According to r2SCAN meta-GGA, the point defect Mo_Ni in nickel monosilicide (NiSi) (space group Pnma) has a ΔV_rel, 192-site supercell of 8.0 Å³, a d_min(defect–Si) of 2.35 Å, a displacement of the Mo defect atom from its site center of 0.16 Å and a net atomic charge of the Mo defect atom from Bader analysis of 0.14 e.
At the HSE06 hybrid DFT level, the point defect Sb_Ga in β-gallium(III) oxide (lowest formation energy configuration for each q) (remark: not checked against measurements) shows a relaxation volume in charge state 0 of 15.3 Å³, a biaxial strain coefficient of the formation energy, (001) plane, tensile strain positive, charge state q = 0 of -257 meV/% and a strain derivative of the defect formation energy under uniaxial tension along [100], charge state 0 of -59 meV/%.